DFT results

formula & symmetry & system & theory & result & lab value \\
\hline
SnMoS4 & Cm & sheet, 1 layer & LDA & cleavage energy 0.45 J/m² & - \\
Mn3AlC & Pm-3m & - & PBEsol & density of states within about 0.4 eV of the Fermi level 0.851 states/eV per atom; spin polarisation near the Fermi level -26.52 %; largest spin moment on one atom 1.131 μB & ordered moment = 1.25 μB (perovskite type, for Mn) \\